Compound	System	Theory	Remark	Shortest distance from the molecule's Mo to an inhibitor's H [Å]	Height of the precursor's Mo above the undisturbed layer's top heavy atom [Å]	Net Bader charge of the adsorbed molecule [e]
clean (110) facet of Mo	MoO2Cl2 adsorbed on a full inhibitor layer of butylamine (bound by BuNH2 → C4H10N* + ½ H2; 5.9 per nm²), 1.54 nm² supercell	r2SCAN+rVV10	it binds more strongly between the inhibitors; the adsorbed precursor is ionized, so this holds only at about one per cell	3.06	2.5	-0.42